Simulation summary

Formula	Symmetry	System	Theory	Remark	Result
La2NaO6Ta	P21/c, No. 14	-	HSE12s+SOC	-	mean atomic volume 13.8 Å3/atom
AcNaPb2SSe3	Immm, No. 71	-	GGA-PBEsol	-	conduction-band effective mass 0.13 mₑ
ScSe2Zn	R-3m, No. 166	-	GGA-PBEsol	-	mean atomic volume 19.7 Å3/atom
Ba2AuSb	Fm-3m	+3% biaxial strain in the (001) plane	rSCAN	-	mean atomic volume 37.4 Å3/atom
Mo2SSe7W2	P3m1, No. 156	-	rev-vdW-DF2	doubtful: it includes the strain energy of another functional's geometry	E_f -0.65 eV per atom
CaO2Zn	P4/mmm, No. 123	-	GGA-PBEsol	-	Debye temperature Θ_D from the average sound velocity 588.4 K
LuPd	Cmcm	on the lattice of YPd	GGA-PBEsol	without LO-TO splitting	highest Γ-point phonon frequency 139 cm-1
Ir2Pt	P-3m1, No. 164	-	r²SCAN	doubtful	phonon-induced electrical resistivity parallel to the basal plane at room temperature 7.493 uOhm cm
AlBaMgZn	F-43m, No. 216	at 1.5 GPa	r2SCAN+D4	-	near-Fermi-level density of states (DOS, window half-width ≈ 0.2 eV) 0.424 states/eV per atom; average electron speed at the Fermi level 7.326 10⁵ m/s
LiGaSe2	P3m1	-	r²SCAN	-	E_f -0.94 eV per atom
Ag5Ni	Cmmm, No. 65	-0.75% biaxial strain in the (001) plane	r²SCAN	-	near-Fermi-level density of states (DOS, window half-width ≈ 0.2 eV) 0.361 states/eV per atom; E_strained − E_unstrained 0.491 meV atom⁻¹; ⟨σ_∥⟩ (tension positive) -0.656 GPa
Cs6OS2	P-3m1	-	DD-PBE0	-	calculated smallest direct gap 3.905 eV